* TeZr2 (C2/m, monoclinic): r2SCAN+rVV10 N(E_F) 0.56 per eV per atom
* Hf2Rh5Au (Pbam): r²SCAN N(E_F) 0.69 per eV per atom
* CuGa3Pd4Y2 (P-4m2, tetragonal): r²SCAN N(E_F) 0.47 per eV per atom
* CaPd3Si2 (C2/m): r²SCAN N(E_F) 0.40 per eV per atom
* Co3Ge5Ho2 (C2/c, monoclinic): r²SCAN N(E_F) 0.41 per eV per atom
* Sc3Ge7 (Cmmm): r²SCAN N(E_F) 0.32 per eV per atom
* Hf4N2PSn (P-6m2, hexagonal): r²SCAN N(E_F) 0.27 per eV per atom
* Nb13W3 (Amm2, orthorhombic): r²SCAN N(E_F) 1.18 per eV per atom
* Ni2S2Tl (I4/mmm, tetragonal): r²SCAN N(E_F) 0.66 per eV per atom
* Y3Ag2Sn (Cmmm): r²SCAN N(E_F) 0.79 per eV per atom
* Al4AuCa2Ga3 (P-4m2, tetragonal): r²SCAN N(E_F) 0.21 per eV per atom
* Ag2InMg8 (Imm2, orthorhombic): r²SCAN N(E_F) 0.30 per eV per atom
* AlCaCuMg (C2/m, monoclinic): r²SCAN N(E_F) 0.59 per eV per atom
* ScMgPdIn (F-43m): r²SCAN N(E_F) 0.54 per eV per atom
* Zr2PtGe (P21/m): r²SCAN N(E_F) 0.66 per eV per atom
* In4MgPd5 (P4/mmm, tetragonal): r²SCAN N(E_F) 0.33 per eV per atom
* ordered Hf0.5Zr0.5TiP (I4mm, tetragonal): r²SCAN N(E_F) 0.42 per eV per atom
* Hf2Mg3Sc2 (Cmmm, orthorhombic): r²SCAN N(E_F) 0.84 per eV per atom
* Ba4InSn (C2/c, monoclinic): r²SCAN N(E_F) 0.41 per eV per atom
* PtSr (Cmcm, orthorhombic): r²SCAN N(E_F) 0.14 per eV per atom
* MgTiNi14 (P4/mmm): r²SCAN N(E_F) 1.01 per eV per atom
* Ir3La5 (P4/ncc, tetragonal): r²SCAN N(E_F) 0.82 per eV per atom
* Y2ZrRu3 (Cmmm): r²SCAN N(E_F) 0.50 per eV per atom
* Ge9La15O (P6_3mc, hexagonal): r²SCAN N(E_F) 0.58 per eV per atom